With r2SCAN, we obtain for the Hf/AlGaN$_{2}$ (000$\bar{1}$) metal-semiconductor junction an interface energy of -1.93 J/m².
Calculations on the PdIn/c-BN (001) metal-semiconductor junction with r2SCAN yield an interface energy of 5.12 J/m².
Calculations on the Pt$_{2}$Si/Si (111) metal-semiconductor junction, with Ti segregation with r2SCAN yield an interface energy of 0.14 J/m².
With r2SCAN, we obtain for the VPd$_{3}$/AlGaN$_{2}$ (000$\bar{1}$) metal-semiconductor junction an interface energy of 1.53 J/m².
With r2SCAN, we obtain for Ta3B4 on Si(001) an interface energy of 1.96 J/m².
With r2SCAN, we obtain for Ti3Pd5 on diamond(110) an interface energy of 3.35 J/m².
With r2SCAN, we obtain for the ZrC/ZnO (000$\bar{1}$) metal-semiconductor junction an interface energy of -3.18 J/m².
With r2SCAN, we obtain for the AuCu/3C-SiC (100) metal-semiconductor junction an interface energy of 0.84 J/m².